Calculated properties

2H-filled V_O in a-InGaZnO₄ (cooled at 3 K/ps), site-averaged value by HSE06 + transition-state theory with r2SCAN prefactors (remark: a learned potential made the glass; not checked against measurements; in r2SCAN it would probably ionise first at some sites) -> log10 of the hop rate (s⁻¹) for the lowest-barrier H jump between metal atoms, charge state 0, 100 °C 3.8